{"formula": "Hf3CN2", "sg": "I4/mmm", "xc": "PET-OMAD-S (machine-learned potential)", "B0 [GPa]": 252}